First-principles data

In at the coincidence interface of Mo(110) with TiN(001), one solute atom per 0.84 nm², matched at 12:10 surface cells, rotated by 26.2°, TiN strained by -1.9% and -4.1% by r²SCAN (remark: not checked against measurements; an idealized interface, with no sites tried inside the TiN; the fracture surfaces are metastable) -> E_seg^FS, solute from a bulk substitutional site in Mo to the Mo fracture surface (negative = binding) -2.57 eV
Sb at the coincidence interface of Mo(110) with Ru(0001), one solute atom per 1.05 nm², matched at 15:16 surface cells, rotated by 24.7°, Ru strained by 3% and 0.9% by r²SCAN (remark: not checked against measurements; an idealized interface, with no sites tried inside the Ru) -> E_seg^FS, solute from a bulk substitutional site in Mo to the Mo fracture surface (negative = binding) -2.80 eV
Mn at the coincidence interface of Mo(110) with N-terminated wurtzite AlN(000-1), one solute atom per 0.84 nm², matched at 6:5 surface cells, rotated by 19.5°, AlN strained by 1.4% and -0.6% by r²SCAN (remark: not checked against measurements; an idealized interface, with no sites tried inside the AlN; includes a transfer of charge that parted faces wouldn't have) -> fracture-surface segregation energy of a solute from a substitutional site in bulk Mo to the AlN fracture surface, negative if bound -2.97 eV
antimony at the coincidence boundary joining the (110) planes of molybdenum and body-centred cubic tantalum, solute coverage 1 atom per 0.63 nm², 9:8 coincidence cell, 19.5° rotation, Ta strained 1.1% and 1.1% by r²SCAN (remark: not checked against measurements; an idealized interface, with no sites tried inside the Ta; an atom of the conductor has entered the other material) -> solute segregation energy from a bulk Mo substitutional site to the Ta fracture surface (negative = favourable) -3.78 eV